First-principles data

* Zr3AlN (Cmcm), +0.8% biaxial strain in the (010) plane: SevenNet-0 (machine-learned potential) average volume per atom 17.8 Å^3/atom
* neon (Im3̄m, cubic), under biaxial strain of +3% in the (001) plane, other dimensions fixed: LDA energy difference ΔE with respect to the unstrained lattice -0.754 meV atom⁻¹, ⟨σ∥⟩ (tension positive) 0.514 GPa